First-principles data

Ta6Mo (I4/mmm), at 3 GPa by LDA (VWN) => density of states within about 0.2 eV of the Fermi energy 1.188 states/eV per atom
Ti2MoSe2Te4 (P3m1), on the lattice of W2MoSe2Te4 by vdW-DF-C09 => density of states within about 0.2 eV of the Fermi energy 0.577 states/eV per atom
Ti2WAl3 (Cmmm) by DFT-HSE06 (remark: doubtful: it includes the strain energy of another functional's geometry) => E_form -0.32 eV/atom
Sn2PtSe5S (Cm) by HSEsol => computed Eg (direct) 1.493 eV